First-principles data

With PBEsol+D3(BJ), we obtain for Cs$_{6}$RbKAu$_{4}$P$_{4}$ (Cm) (remark: doubtful: it includes the strain energy of another functional's geometry) an energy of mixing ΔE$_{mix}$ (reference states: Cs$_{3}$KAu$_{2}$P$_{2}$ and Cs$_{3}$RbAu$_{2}$P$_{2}$, both in space group Pm) of -0.299 meV/atom.